Simulation summary

crystal	case	theory	remark	result
a Si dangling bond (backed by three Si) near the interface of SiO2 on Si0.75Ge0.25(001) strained to Si	0.8 Å into the Si0.75Ge0.25 from interface 2, total charge 0, reaction: Si• + NH3 → Si-NH2 + H	LC-ωPBE	one path at one site in one model; the bonds that change differ from those named; the released atom ends up bonded, not free; not checked against measurements	EIS relative to neutral DB + NH3(g) -0.01 eV; energy at the top of the minimum-energy path relative to the unreacted neutral dangling bond and isolated NH3 1.64 eV
Si_3≡Si• defect near the interface of the HfO2/SiO2/Si(001) stack	0.6 Å into the Si from interface 4, the lower (001) face of Si against SiO2, total charge 0, reaction: Si• + NH3 → Si-NH2 + H	HSE06	one path at one site in one model; the bonds that change differ from those named; the released atom ends up bonded, not free; not checked against measurements	EIS relative to neutral DB + NH3(g) 0.04 eV; energy at the top of the minimum-energy path relative to the unreacted neutral dangling bond and isolated NH3 1.52 eV
undercoordinated C atom with three Si neighbours near the interface of 4H-SiC/SiO2 on the polar faces of the 4H-SiC	0.8 Å into the 4H-SiC from interface 2, the C face, (000-1), of 4H-SiC against SiO2, total charge 0, reaction: C• + NH3 → C-NH2 + H	r2SCAN+rVV10	one path at one site in one model; not checked against measurements	EIS relative to neutral DB + NH3(g) -1.01 eV; energy at the top of the minimum-energy path relative to the unreacted neutral dangling bond and isolated NH3 2.28 eV; final-state energy on the reaction path, measured from the unreacted neutral dangling bond and isolated NH3 1.39 eV